First-principles data

ordered Hf$_{0.75}$Zr$_{0.25}$O$_{2}$ (space group I$\bar{4}$2m, no. 121) was studied in GGA-PBE, where its highest zone-centre vibration of the computed cell equals 699.8 cm⁻¹ and its energy of mixing from ZrO2 and HfO2 in the P42/nmc structure equals 0.599 meV/atom.

Within PBE0, a neutral vacancy on the Sb sublattice in NaBeSb (space group P6$_{3}$/mmc, no. 194) (-1.6% biaxial strain in the (0001) plane, 24-atom supercell) is found to have a largest spin moment on one atom of 0.084 μB.

Within r²SCAN, pyrite-type PdAs$_{2}$(001) surface (6.0 Å slab) is found to have a surface energy of 0.78 J/m2.

Within LAK, Mg3S2Se (space group I-4m2) is found to have a computed widest gap near the Fermi level of 4.061 eV and a computed gap between filled and empty levels of 4.061 eV.

A neutral Cu vacancy (site 1 of 2) in MgCu2GeTe4 (space group I-4) (32-atom cell, from the pure elements) was studied in PET-OMAD-S+D3(BJ) (machine-learned potential), where its formation energy equals 0.13 eV.

ordered Ga$_{0.25}$Al$_{0.75}$P$_{0.25}$Sb$_{0.75}$ (space group Cm, no. 8) was studied in r²SCAN (remark: doubtful: it includes the strain energy of another functional's geometry), where its formation energy equals -0.31 eV/atom.

CsTiICl$_{2}$ (space group P4/mmm, no. 123) was studied in RPBE (remark: doubtful: it includes the strain energy of another functional's geometry), where its energy of mixing from CsTiCl3 and CsTiI3 in the Pm-3m structure equals 32.39 meV/atom.

Sr$_{2}$CN$_{2}$Cl$_{2}$(010) surface (space group C2/m, no. 12) (4.2 Å slab) was studied in GGA-PBEsol, where its electron affinity equals 1.95 eV.

Within GGA-PBEsol, ordered PtZn$_{0.5}$Hg$_{0.5}$Si$_{2}$ (space group P$\bar{3}$m1, no. 164) is found to have a density of states within about 0.4 eV of the Fermi level of 0.368 states/eV per atom.

Within DFT-LDA, a sheet of 1T-Sc$_{2}$CCl$_{2}$ (3-layer) is found to have an ionization energy of 6.13 eV.

Within PET-OMat-S (machine-learned potential), ordered Hf$_{0.5}$Ti$_{0.5}$Si$_{2}$ (space group F222, no. 22) is found to have an energy of mixing from TiSi2 and HfSi2 in the Fddd structure of 27.39 meV/atom.

A sheet of Sb$_{2}$Se$_{2}$Te was studied in optB86b-vdW, where its ionization energy equals 5.68 eV.

Within r²SCAN+rVV10, neutral Al on the Mo site in A15 Mo$_{3}$Al (space group Pm$\bar{3}$n, no. 223) (Al-rich case, periodic cell with 32 atoms) (remark: doubtful: it includes the strain energy of another functional's geometry) is found to have a formation energy of 0.52 eV.

ZnGe$_{2}$SiTe$_{2}$ (space group R3m, no. 160) was studied in DFT-LDA (remark: without LO-TO splitting), where its highest zone-center phonon frequency equals 385 cm-1.

Within GGA-PBE, the (100) surface of GeSiN2O (space group P21) (4.8 Å film) (remark: doubtful: it includes the strain energy of another functional's geometry) is found to have a surface energy of 1.58 J/m2.

Within GGA-PBE, the (001) surface of Ta4C5 (space group I4/m) (6.6 Å film) is found to have a work function of 4.50 eV.

Within GGA-PBE, NbP(11$\bar{2}$0) surface (space group P$\bar{6}$m2, no. 187) (6.7 Å slab) is found to have a density of states within about 0.2 eV of the Fermi level of 0.678 states/eV per atom.

Within GGA-PBE, PtNiAl$_{2}$(110) surface (space group Pmmm, no. 47) (8.5 Å slab) is found to have a surface energy of 1.23 J/m2.

The neutral In self-interstitial in In$_{5}$GaP$_{6}$ (space group P3m1, no. 156) (cell size N$_{atoms}$ = 36) was studied in r²SCAN (remark: doubtful), where its net spin moment of the cell equals 0.100 μB and its largest spin moment on one atom equals 0.010 μB.

A (101) film of LaFe2P2 (about 7 Å thick (on the ordered crystal's own axes), with Bi for the outermost P) was studied in GGA-PBE, where its net magnetic moment equals 0.69 μB/atom.

The (100) surface of Ti5NbN6 (space group C2/m) (12.7 Å film) was studied in GGA-PBEsol, where its computed band gap equals 0.00 eV.

Within GGA-PBE, chalcopyrite ZnSnAs$_{2}$(110) surface (6.2 Å slab) is found to have an electron affinity of 4.83 eV.

Within SCAN, Zn4Te2SeS (space group P-42m) is found to have a computed band gap of 1.39 eV.

Within GGA-PBE, rhombohedral GeTe(11$\bar{2}$0) surface (12.7 Å slab) is found to have an electron affinity of 4.10 eV. When GeTe (R3m) is measured, the electron affinity is 4.2 eV (2e+20 carriers per cm³, from Al-Al2O3-GeTe junction, tunnelling).